Calculated properties

## RuSi in Pm-3m, cubic, uniaxial strain ⊥ (100), zero transverse strain
DFT-r2SCAN results
remark: run without spin, though a magnetic state lies lower at the highest stress; past the first instability in r2SCAN
in-plane normal stress σ_[010] at σ_max (+ for tension): 29.9 GPa
normal stress σ acting in the plane at 90° to [010], at the highest point of the stress-strain curve (σ > 0 in tension): 29.9 GPa
shortest interatomic distance d(Ru–Ru) at the highest stress for pairs that were neighbours before straining: 2.91 Å
longest Ru–Ru bond length at peak stress (bonds as defined in the unstrained crystal): 4.14 Å
shortest interatomic distance d(Si–Si) at the highest stress for pairs that were neighbours before straining: 2.91 Å
longest Si–Si bond length at peak stress (bonds as defined in the unstrained crystal): 4.14 Å

## dicobalt hexacarbonyl tert-butylacetylene adsorbed on a free monolayer of WS2, molecular adsorption, coverage 0.72 nm⁻²
rev-vdW-DF2//r²SCAN+rVV10 results
remark: not checked against measurements
E_ad (negative values indicate attraction to the surface): -0.72 eV

## α-cristobalite SiO2(101) with a single-silanol density of 4.9 nm⁻², band of the O-H stretch of OH bonded to Hf and Si (one mode per cell) at the reacting site after the step Hf-O-H* + SiH(NMe2)3 → Hf-O-SiH(NMe2)2* + HNMe2 (earlier: HfCl4 binds at O-H and loses Cl as HCl, then H2O replaces the grafted group's Cl with OH, releasing HCl (three times)), cell covering 1.6 square nanometres
rev-vdW-DF2 results
remark: the product may have lower forms
average length of the bonds undergoing the stretching vibration: 0.980 Å

## aqueous conversion of [In(C6H5N3)2(H2O)4]³⁺ (octahedral, singlet, ligand bound by 2 ring N, protonated at ring N ×2) to [In(C6H5N3)2(H2O)5]³⁺ (pentagonal bipyramidal, singlet, ligand bound by 2 ring N, protonated at ring N ×2), balanced by liquid water; ligand, in any protonation state: benzotriazole
ωB97M-V/SMD//B3LYP-D4 with 12 explicit outer waters and a learned potential's vibrations results
remark: not checked against measurements; unsure by about 10 kJ/mol
change in standard Gibbs free energy at 25 °C: 31.0 kJ/mol

## α-Al2O3 in R-3c, C on Al's site next to Zn on Al's site, charge +2, spin 1, about C1 symmetry, nucleus: Zn with 5 O at 1.92 to 2.12 Å, part of the defect, 1.96 Å from the atom with the most spin
DD-PBE0 on HSE06 geometries results
net unpaired spin inside the atomic Voronoi polyhedron: 0.013 electrons

## inward migration of carbon at the stepped (10-15) surface of ruthenium, from the most stable adsorbed state of C to its most stable absorbed state at depth ≤ 2.15 Å, at 1.0 atoms/nm²
RPBE on rescaled rev-vdW-DF2 geometries results
remark: the same calculation in rev-vdW-DF2 missed its lab check; a lower route may have been missed
zero-point-exclusive overall barrier height: 0.86 eV

## unmodified ZrN (100) surface, ordered monolayer of the phosphonic acid C18H39O3P (R-PO(OH)2 → RPO3H* + ½ H2, R = octadecyl), 4.77 × 10¹⁴ molecules/cm², 1 per cell
rev-vdW-DF2 results
remark: this kind of calculation missed its lab check; such tilts were far too large
chain tilt with respect to the substrate normal: 28 °

## the second transition state in the aqueous cleavage of the Si-C bond of Si(OH)2F-CH3 (a cluster model of a low-k organosilicate) by F⁻ with NH4⁺, 3 further explicit waters, etchant at 1 mol/L, its parts already together, associative path; at this point: Si-C breaks and H transfer
B3LYP-D4/C-PCM results
Si–C(leaving group) distance: 2.438 Å
imaginary frequency magnitude: 1337 cm-1

## the reaction 1/2 [NiCl2]2(g) + 1/3 B2H6(g) → Ni(s) + 2/3 BCl3(g) + H2(g)
ωB97M(2) with measured sublimation enthalpies results
remark: the same calculation in ωB97M-V missed its lab check
change in enthalpy on reaction, ΔH, at 298 K: -1.31 eV

## Cl at the Σ3 (111)[1-10] STGB in bcc W, interstitial impurity, 2.87 impurity atoms per nm²
PBEsol + Landauer transport results
remark: the same calculation in r2SCAN missed its lab check on pure metals' clean boundaries; the solute changed the boundary's structure; the functionals differ widely on the added resistance; may not be converged; the boundary changed form in its last relaxation
change in specific resistance relative to the clean grain boundary: -0.21 fΩ m²
RA product: 1.20 fΩ m²
average reflection probability R: 52.8 %
Landauer conductance per unit area: 0.4389 ×10¹⁵ S/m²

## CH3CHOH adsorbed on Mo(110) already carrying 10.7 CO adsorbates per square nanometre, 1.12 nm² of surface per periodic cell
optB88-vdW//rev-vdW-DF2 results
remark: the same calculation in rev-vdW-DF2 missed its lab check on clean surfaces; includes a transfer of charge that depends on the cell, and is probably overstated; it binds differently on the clean surface
ΔΔE_ads vs. clean surface (positive = weaker binding): 0.76 eV

## gas-phase silylation reaction NbBr5 + SiH2Cl2 → Nb(SiHCl2)Br4 + HBr
transition-state theory with Eckart tunneling on PBE0-D3(BJ)//ωB97X-D3(BJ) results
remark: not checked against measurements
log10 of the high-pressure-limit rate constant (cm³ molecule⁻¹ s⁻¹) at 100 °C: -29.7
log10 of the high-pressure-limit rate constant (cm³ molecule⁻¹ s⁻¹) at 200 °C: -26.6
log10 of the high-pressure-limit rate constant (cm³ molecule⁻¹ s⁻¹) at 300 °C: -24.6
log10 of the high-pressure-limit rate constant (cm³ molecule⁻¹ s⁻¹) at 400 °C: -23.1

## diffusion of the interstitial C along the coincidence interface of Si-terminated NiSi2(111) with Ta-terminated WC-type TaN(0001), 7:12 heterointerface supercell, azimuthal angle 10.9°, misfit strain of -1% and -1% accommodated in TaN
RPBE results
remark: the same calculation in r2SCAN missed its lab check; an idealized interface
defect formation energy at the boundary minus that of the same defect in bulk NiSi2: -2.54 eV

## the aqueous equilibrium [Y(H3SiO4)(H2O)7]²⁺ ⇌ [Y(H3SiO4)(OH)(H2O)6]⁺ + H⁺, ligand, in any protonation state: silicate
PBE0-D3(BJ)/SMD//B3LYP-D4 with no outer waters and a literature proton hydration energy results
remark: the same calculation in ωB97M-V/SMD missed its lab check; the method's mean absolute error on like measurements is 4.1 log units
pK_a at 25 °C: 9.2

## β-Ga2O3 in C2/m, monoclinic, Os(Ga), charge +2, spin 3/2, on the Ga site with 6 O at a mean 2.00 Å, about Cs symmetry, nucleus: O with 2 Ga at 1.89 Å and 1 Os at 1.94 Å, 1.94 Å from the atom with the most spin
DFT-HSE06 results
local p-channel spin population (PAW-sphere projection): 0.096 electrons

## interstitial hydrogen close to the interface of amorphous Al2O3 with the (001) face of In2O3 in the bixbyite structure, depth 2.3 Å in bixbyite In2O3 (from interface 1), 1 O neighbours at q = +1, 2 In neighbours at q = -1
DFT-HSE06 results
remark: one site in one model; one charge is only metastable; this method missed its lab check; includes rebonding
vertical level above valence band of bixbyite In2O3 (charge 0 to +1): 0.29 eV
relaxation energy after the vertical transition from charge 0 to +1: 5.11 eV
mass-weighted displacement ΔQ between charge states +1 and 0: 5.4 amu^½ Å

## Ir in place of one Mo atom 1.7 Å below the Si-terminated hexagonal MoSi2(10-11) surface
RPBE on rescaled rev-vdW-DF2 geometries results
remark: the same calculation in rev-vdW-DF2 missed its lab check on pure metals
substitution energy of Ir for Mo relative to bulk Ir and bulk Mo: 0.04 eV
segregation energy relative to the equivalent site 4.6 Å below the surface (negative if this site is favored): -0.54 eV

## amorphous phase of In-Ga-Zn-O with 3:2:1 cation stoichiometry, Ga atom (neighbours O at 1.87, 1.89, 1.92, 1.94 and 2.02 Å; nearest metal Ga at 3.05 Å; 2.59 Å from the defect) at interstitial H (charge +1; as a hydroxyl; nearest metals Ga at 2.4 Å, Ga at 2.6 Å, Ga at 2.6 Å, In at 2.6 Å and In at 2.9 Å)
LAK on r²SCAN geometries results
remark: such values missed their lab check; a learned potential made the glass
nuclear quadrupole coupling constant C_Q of ⁷¹Ga: 25.9 MHz
EFG asymmetry parameter η: 0.23

## amorphous In-Ga-Zn oxide (In:Ga:Zn = 4:1:1), O atom (bonded to 4 In and 1 Zn; 3.24 Å from the defect) at an O vacancy holding one H (charge -1; as H on metal; the missing O was bonded to 4 In; nearest metals In at 1.9 Å, In at 1.9 Å, In at 2.2 Å, In at 2.7 Å and In at 3.9 Å)
HSE06 on r²SCAN geometries results
remark: such values missed their lab check; a learned potential made the glass; it may ionize in a larger cell; metals trap two of the electrons, and in HSE06 such forms are almost never as stable as charge +1
¹⁷O quadrupolar coupling constant C_Q: 1.40 MHz

## amorphous phase of In-Ga-Zn-O with 10:1:1 cation stoichiometry, O atom (bonded to 3 In; 3.66 Å from the defect) at interstitial H (charge -1; as H on metal; nearest metals In at 1.8 Å, Ga at 2.3 Å, In at 2.9 Å, In at 2.9 Å and In at 3.7 Å)
DFT-r2SCAN results
remark: not checked against measurements; a learned potential made the glass; usually not the lowest form at this charge; without the cell's charged background, about 0.2 eV higher per unit of positive charge; with the core hole its sign may differ
initial-state O 1s binding energy relative to the average for oxygen in the defect-free film: -1.06 eV
defect-induced initial-state shift in the O 1s binding energy of the same atom: -0.08 eV

## a 5-atom Ru cluster on hydroxylated monoclinic HfO2(-111), with 2.3 terminal OH and 2.3 bridging OH per nm²
r²SCAN+rVV10 results
remark: this method missed its lab check; reactions weren't searched for, so a lower one may exist
relative energy of the surface-bond-cleaving geometry versus the lowest-lying intact geometry: -0.53 eV

## protonolysis reaction SiCl(CH3)(NH2)2(g) + NH3(g) → SiCl(NH2)3(g) + CH4(g)
r²SCAN-D4//ωB97X-D3(BJ) results
enthalpy of reaction at 298 K: -66.6 kJ/mol

## HfSiO4 in I4_1/amd, tetragonal, P(Si)–V(Si), C1 geometry, q = -3
HSE06 at r²SCAN's lattice results
remark: the structure may be metastable in r2SCAN
⟨d(P–O)⟩ over 4 O neighbors of the defect P: 1.532 Å

## the product complex of the gas-phase ligand exchange HfH(CH3O)3 + SiH4 → HfH2(CH3O)2 + SiH3OCH3, singlet
ωB97X-D3(BJ) results
Si-O bond distance (bond that forms during the reaction): 1.72 Å
MBO(Si–O) for the bond formed during the reaction: 0.82

## a single W adatom on Ta(110) with Cu in a quarter of its top layer
r²SCAN+rVV10 results
remark: the added element's arrangement is assumed
minimum adatom–Cu distance in the ground-state adsorption geometry: 2.46 Å
height h at the preferred adsorption site, above the top atom of the clean surface: 1.33 Å
net atomic charge from Bader analysis at the most stable site: -0.53 e
abs(μ_spin) on the adatom (Hirshfeld, lowest site): 0.00 μB

## non-crystalline Ga-Zn oxide of metal composition Ga:Zn = 1:2, Zn atom (bonded to 5 O at 1.95 to 2.27 Å), quenched sample no. 3, free of defects
HSE06 on r²SCAN geometries results
remark: such values missed their lab check; a learned potential made the glass
⁶⁷Zn quadrupole coupling constant (C_Q): 21.3 MHz

## Si substituting for Hf in a TaC(001)/monoclinic HfO2(001)/TaC(001) stack, 3.2 Å from the electrode's outer plane at interface 1, in the monoclinic HfO2, at a site bonded to 1 C + 5 O, 7.5×10¹³ per cm²
DFT-PBEsol results
remark: one site in one model; the defect moves or rebonds away from this site; includes another atom's leaving its site; includes a wider rearrangement of the stack; another form of the defect shifts it differently; only its sign was checked against measurements
Δφ_bn (positive if EWF rises): 0.57 eV

## CH3C(O)OOH + SiF2(OH)(GeH3) → CH3COOH + SiF2(OH)(OGeH3) (in water), pure water as a continuum only, non-dissociated solutes at 1 mol/L
ωB97M-V/C-PCM//B3LYP-D4 results
remark: checked against only a few measurements
Gibbs free energy change for the reaction at 25 °C: -471.7 kJ/mol

## amorphous phase of In-Ga-Zn-O with 1:4:1 cation stoichiometry, Ga atom (neighbours O at 1.85, 1.86 and 1.95 Å; H at 1.61 Å; nearest metal Ga at 3.11 Å; 1.61 Å from the defect) at an O vacancy holding two H (charge +2; as one H on metal and a hydroxyl; the missing O was bonded to 2 Ga and 1 Zn; nearest metals Ga at 1.8 Å, Ga at 1.9 Å, Zn at 2.6 Å, Ga at 2.9 Å and Ga at 3.7 Å)
DFT-r2SCAN results
remark: not checked against measurements; a learned potential made the glass; without the cell's charged background, about 0.2 eV higher per unit of positive charge; with the core hole its sign may differ
initial-state Ga 1s binding energy relative to the average for gallium in the defect-free film: 0.32 eV
defect-induced initial-state shift in the Ga 1s binding energy of the same atom: 0.30 eV

## Ru_Cu at the (211) twin boundary in θ-CuAl2, solute coverage of 1.36 nm⁻²
DFT-PBEsol results
remark: not checked against measurements; may include another fault beside the boundary
ΔE_seg, most stable site, referenced to the like site in bulk CuAl2 (negative for binding): -0.33 eV

## SiH3* on Ni/Si-terminated NiSi(111) bearing 1.9 pre-adsorbed 1-dimethylamino-2-propoxide (dmap) ligands per nm², 1.54 nm² cell, dmap: 1-dimethylamino-2-propoxide
RPBE//rev-vdW-DF2 results
remark: the same calculation in rev-vdW-DF2 missed its lab check on clean surfaces; the layer has a lower arrangement that the search missed
formation energy (reference species: SiH4(g), H2(g)): -0.18 eV

## amorphous phase of In-Ga-Zn-O with 1:2:1 cation stoichiometry, O atom (bonded to 1 In and 2 Ga at 1.85 to 2.20 Å), quenched sample no. 8, free of defects
DFT-r2SCAN results
remark: such values missed their lab check; a learned potential made the glass
¹⁷O quadrupolar coupling constant C_Q: 6.01 MHz
EFG asymmetry parameter η: 0.39